[RPBE on rescaled r²SCAN geometries] AuAl2 (space group Fm-3m, No. 225), F at an interstitial site (F_i), HF and H2 partial pressures of 1 bar each, compound formation neglected (remark: not checked against measurements): log10 of the fluorine solubility (atoms per host atom) at 100 °C = -18.6, log10 of the fluorine solubility (atoms per host atom) at 400 °C = -11.8, log10 of the fluorine solubility (atoms per host atom) at 800 °C = -8.6
[RPBE on rescaled r²SCAN geometries] Rh (space group Fm-3m), F trapped at a vacancy, vacancies in equilibrium, under 1 bar each of HF and H2, if no compound forms (remark: not checked against measurements): log10 of the fluorine solubility (atoms per host atom) at 100 °C = -56.2, log10 of the fluorine solubility (atoms per host atom) at 400 °C = -32.3, log10 of the fluorine solubility (atoms per host atom) at 800 °C = -21.1